CaAu2In5 (Immm) / r2SCAN / ε2 at 3 eV excluding the intraband (Drude) term 12 / ε2 at 5 eV excluding the intraband (Drude) term 2.8
Br5LiU (#15) / r2SCAN+U / avg. Bader vol. (Li) 4.0 Å^3 / avg. Bader vol. (U) 20.4 Å^3 / avg. Bader vol. (Br) 43.0 Å^3
Tl2MnF5·H2O (#63) / r2SCAN+U+rVV10 / net magnetic moment μ 0.0 μB per atom
AsBa4BiO (#63) / r2SCAN + spin-orbit coupling / spin splitting of the valence band 0.00 meV / k-linear spin-splitting coefficient of the valence band 0.00 eV Å / spin-splitting energy ΔE (CB) 0.00 meV / spin-splitting coefficient α for conduction electrons 0.00 eV Å
C15H18O5S2 (#9) / r2SCAN+rVV10 / energy above hull (E_hull) 232 meV atom⁻¹ / crystal binding energy relative to isolated atoms 4.68 eV/atom / calculated density 1.56 g/cc
AuPt2Sc (#123) / r2SCAN / unscreened Drude plasma frequency ħω_p 2.54 eV / lowest plasmon excitation energy 11.36 eV / solar absorptance of an opaque sample 40 % / daylight transmittance of a 10 nm film 7 % / energy width ΔE of the hyperbolic window 0.00 eV / average interband ε₂ between 800 and 2500 nm 12
C5H7O2Tl (#45) / r2SCAN+rVV10 / average electron effective mass 1.60 m₀
Ca6PdSb2 (#189) / r2SCAN+rVV10 / principal EFG component Vzz at the Pd site 8.15 ×10²¹ V/m² / Pd-site field-gradient asymmetry parameter 0.00 / magnitude of the Pd quadrupole coupling constant 130 MHz / frequency of the uppermost Pd NQR line 39.0 MHz / principal EFG component Vzz at the Sb site -0.44 ×10²¹ V/m² / Sb-site field-gradient asymmetry parameter 0.00
Pd6Zn5Zr (#65) / r2SCAN / perceptual lightness L* 79 / a* 3 / CIELAB b* (+ yellow, − blue) 2 / CIELAB chroma C* 3
Ni2S3Sn (#164), 119Sn Mössbauer spectrum / r2SCAN / Sn isomer shift δ (vs. CaSnO3 or SnO2) 3.10 mm/s / QS(Sn) 0.98 mm/s / principal EFG component Vzz at the Sn site -11.8 ×10²¹ V/m² / Sn-site field-gradient asymmetry parameter 0.04
C9H6O4 (#14) / HSE06 / computed electronic band gap 3.7 eV
Al2NTi6 (#139) / r2SCAN / ε2 at 3 eV excluding the intraband (Drude) term 12 / ε2 at 5 eV excluding the intraband (Drude) term 6.2
CsCaYCl6 (P312) / r2SCAN+rVV10 / mean Bader charge on cesium atoms 0.90 e / mean Bader charge on calcium atoms 1.60 e / mean Bader charge on yttrium atoms 2.19 e / mean Bader charge on chlorine atoms -0.78 e
Se2Te6Ti5 (#12) / HSE06 / computed min. direct gap 0.09 eV
CaCu2Ga2 (I4/mmm) / r2SCAN / computed electronic band gap 0.0 eV
C44H24N4 (#2) / r2SCAN + spin-orbit coupling / spin splitting of the valence band 0.00 meV / k-linear spin-splitting coefficient of the valence band 0.00 eV Å / spin-splitting energy ΔE (CB) 0.00 meV / spin-splitting coefficient α for conduction electrons 0.00 eV Å
TlBiP2Se6 (P21/c) / r2SCAN+rVV10 / VB1–VB2 splitting 0.00 eV
Ba3Pt2Sb3 (Cmcm) / r2SCAN+rVV10 / ratio of absorption cross-section to particle volume for a small sphere suspended in water at wavelengths of 400 to 700 nm 13 μm²/μm³ / ratio of absorption cross-section to particle volume for a small sphere suspended in water at wavelengths of 700 to 1350 nm 9.9 μm²/μm³
AgPd3S4 (#84) / r2SCAN / volume 18 Å3/atom
K2MnO8P2 (#147) / r2SCAN+U / mean Bader charge on potassium atoms 0.88 e / mean Bader charge on manganese atoms 2.15 e / mean Bader charge on phosphorus atoms 3.87 e / mean Bader charge on oxygen atoms -1.46 e
CsRb2OsO4 (I-4m2) / r2SCAN / oxygen 2p occupation number per atom 5.0 / mean energy of the filled oxygen 2p states measured from the valence band edge -3.71 eV
RbKV2Br8 (R-3) / r2SCAN+U+rVV10 / energy above hull (E_hull) 81 meV atom⁻¹ / calculated density 3.45 g/cc
O4TiV (#12) / r2SCAN+U / average electron effective mass 10.00 m₀
Au2BaCaGa2 (#164) / r2SCAN / (ρλ)_max (worst transport axis) 98.7 ×10⁻¹⁶ Ω m²